Simulation summary

Within r2SCAN meta-GGA, Ba3 Ca1 O6 Pd1(11$\bar{2}$0) surface (space group R$\bar{3}$c, no. 167) (outermost layer 2 Ba, subsurface 2 O, from the bulk band edges) is found to have an ionization energy of 3.3 eV. Within HSE06 hybrid DFT, the (111) surface of MgH4C4O6 (space group C2/c) (ending in half a plane of H over O, from the bulk band edges) is found to have an ionization energy of 8.4 eV. Within r2SCAN meta-GGA, zinc sulfide(10$\bar{1}$0) surface (space group P3m1, no. 156) (outermost layer Zn$_2$S$_2$, subsurface Zn$_3$S$_3$, from the bulk band edges) is found to have an ionization energy of 6.5 eV. Experiment gives ZnS (phase not stated) an ionisation energy of 7.5 eV. niobium dioxide(110) surface (space group I4$_1$/a, no. 88) (outermost layer O, subsurface O and Nb, from the bulk band edges) was studied in r2SCAN meta-GGA, where its ionization energy equals 4.4 eV. The (010) surface of SrIn2Se4 (space group Fddd) (ending in half a plane of Sr over Se, from the bulk band edges) was studied in HSE06 hybrid DFT, where its ionization energy equals 5.0 eV. Within HSE06 hybrid DFT, the (011) surface of V2P4S13 (space group P-1) (ending in 2 S over 2 S and S, from the bulk band edges) is found to have an ionization energy of 6.9 eV. Within r2SCAN meta-GGA, the (001) surface of alpha-cristobalite GeO2 (space group P41212) (ending in O over Ge, from the bulk band edges) is found to have an ionization energy of 9.8 eV. Within HSE06 hybrid DFT, the (001) surface of Rb2CoCl4 (space group Pnma) (ending in Rb over 2 Cl, from the bulk band edges) is found to have an ionization energy of 6.6 eV.